Computed values

a-InGaO (In:Ga = 2:1), In atom (bonded to 4 O; to 6 O without the defect; 2.39 Å from the defect) at interstitial H (charge -1; as a hydroxyl; nearest metals Ga at 2.3 Å, In at 2.4 Å, In at 2.5 Å, In at 2.7 Å and In at 2.8 Å) by r²SCAN (remark: not checked against measurements; a learned potential made the glass; it may ionize in a larger cell; metals trap two of the electrons, and in HSE06 such forms are almost never as stable as charge +1; without the cell's charged background, about 0.2 eV higher per unit of positive charge; with the core hole its sign may differ) => In 1s XPS binding energy shift (initial-state approximation) referenced to the mean of all In sites in the defect-free film 0.35 eV, defect-induced initial-state shift in the In 1s binding energy of the same atom -0.27 eV
non-crystalline In–Ga–Zn oxide with [In]:[Ga]:[Zn] = 2:1:3, In atom (bonded to 6 O; 3.98 Å from the defect) at an O vacancy holding one H (charge +1; as H on metal; the missing O was bonded to 1 In, 1 Ga and 2 Zn; nearest metals Zn at 1.8 Å, Zn at 1.9 Å, In at 2.2 Å, Ga at 2.3 Å and Zn at 3.4 Å) by r²SCAN (remark: not checked against measurements; a learned potential made the glass; without the cell's charged background, about 0.2 eV higher per unit of positive charge; with the core hole its sign may differ) => In 1s XPS binding energy shift (initial-state approximation) referenced to the mean of all In sites in the defect-free film 0.32 eV, defect-induced initial-state shift in the In 1s binding energy of the same atom 0.12 eV
amorphous In-Ga oxide (In:Ga = 1:2), In atom (bonded to 5 O; 3.61 Å from the defect) at an O vacancy holding one H (charge +1; as H on metal; the missing O was bonded to 2 Ga; nearest metals Ga at 1.8 Å, Ga at 2.0 Å, Ga at 2.7 Å, In at 3.3 Å and In at 3.6 Å) by r²SCAN (remark: not checked against measurements; a learned potential made the glass; without the cell's charged background, about 0.2 eV higher per unit of positive charge; with the core hole its sign may differ) => In 1s XPS binding energy shift (initial-state approximation) referenced to the mean of all In sites in the defect-free film 0.74 eV, defect-induced initial-state shift in the In 1s binding energy of the same atom 0.10 eV
amorphous In-Ga-Zn oxide (In:Ga:Zn = 3:2:1), In atom (bonded to 6 O; 3.95 Å from the defect) at an O vacancy holding one H (charge +1; as H on metal; the missing O was bonded to 1 In, 1 Ga and 1 Zn; nearest metals Ga at 1.8 Å, In at 2.1 Å, Zn at 2.3 Å, Ga at 3.1 Å and In at 3.7 Å) by r²SCAN (remark: not checked against measurements; a learned potential made the glass; without the cell's charged background, about 0.2 eV higher per unit of positive charge; with the core hole its sign may differ) => In 1s XPS binding energy shift (initial-state approximation) referenced to the mean of all In sites in the defect-free film -0.16 eV, defect-induced initial-state shift in the In 1s binding energy of the same atom 0.01 eV
amorphous-phase In₂O₃, In atom (bonded to 6 O; 3.83 Å from the defect) at interstitial H (charge -1; as a hydroxyl; nearest metals In at 2.7 Å, In at 2.8 Å, In at 2.9 Å, In at 3.2 Å and In at 3.7 Å) by r²SCAN (remark: not checked against measurements; a learned potential made the glass; metals trap two of the electrons, and in HSE06 such forms are almost never as stable as charge +1; without the cell's charged background, about 0.2 eV higher per unit of positive charge; with the core hole its sign may differ) => In 1s XPS binding energy shift (initial-state approximation) referenced to the mean of all In sites in the defect-free film -0.16 eV, defect-induced initial-state shift in the In 1s binding energy of the same atom 0.10 eV
non-crystalline In–Ga–Zn oxide with [In]:[Ga]:[Zn] = 5:1:6, In atom (bonded to 5 O; to 6 O without the defect; 2.18 Å from the defect) at an O vacancy (charge +2; the missing O was bonded to 2 In and 2 Zn; nearest metals Zn at 2.1 Å, In at 2.2 Å, In at 2.6 Å, Zn at 2.8 Å and Zn at 3.1 Å) by r²SCAN (remark: not checked against measurements; a learned potential made the glass; without the cell's charged background, about 0.2 eV higher per unit of positive charge; with the core hole its sign may differ) => In 1s XPS binding energy shift (initial-state approximation) referenced to the mean of all In sites in the defect-free film 0.73 eV, defect-induced initial-state shift in the In 1s binding energy of the same atom 0.83 eV